DFT results

formula & space group & system & theory & result \\
\hline
(111) C15 ThRu2 surface & - & outermost layer a half-occupied layer of Th, subsurface 3 Ru & r²SCAN & work function Φ 2.9 eV \\
(110) Hg2Ge2As3P surface & C2, No. 5 & outermost layer As, subsurface Ge and, on the other side, outermost layer Hg, subsurface As & r2SCAN+rVV10 & average surface energy of the two slab faces 0.70 J/m2; directionally averaged mean tensile surface stress f 0.1 N/m \\